amorphous InGaZnO4 of low density (4.75 g/cm³), O vacancy (charge +1; the missing O was bonded to 2 In and 1 Ga; nearest metals Ga at 1.8 Å, In at 2.3 Å, In at 2.6 Å, Zn at 2.7 Å and Ga at 3.1 Å) | LAK on r²SCAN geometries (remark: not checked against measurements; a learned potential made the glass; this form is never the stable one in HSE06) | root-mean-square width of the entire electron spin resonance spectrum arising from indium, gallium and hydrogen hyperfine interactions: 76.1 mT | standard deviation σ of the entire In, Ga and H hyperfine pattern in ESR after removing the nucleus with the largest contribution: 23.2 mT | PR_spin (fraction of cell, ≈170 atoms): 0.041